Calculated properties

Q: What does r2SCAN give for an As-on-Si substitution paired with a F-on-O substitution in alpha-quartz silicon dioxide (space group P3_221, #154) (defect charge of 0)?
A: The Bader charge on a single O atom at 4.4 Å from the defect centre is -1.62 e, the Bader charge on a single O atom at 4.5 Å from the defect centre is -1.62 e, the Bader charge on a single O atom at 4.7 Å from the defect centre is -1.62 e and the Bader charge on a single Si atom at 5.0 Å from the defect centre is 3.23 e.